compound  case  theory  remark  activation energy from the adsorbed reactant [eV]  activation barrier for the back reaction starting from separately adsorbed products [eV]
dissociation of adsorbed HCOOH into adsorbed COOH and H on (CH3)3CN-precovered Mo(321) (3.0 (CH3)3CN per nm²)  lateral cell area: 1.67 nm²  rev-vdW-DF2  this method missed its lab check on clean surfaces' barriers; the layer rearranges into a lower form than its reference; the layer has a lower arrangement that the search missed; counts from the reactant's rearranged layer; the search may have missed a lower arrangement of the layer  0.15  0.91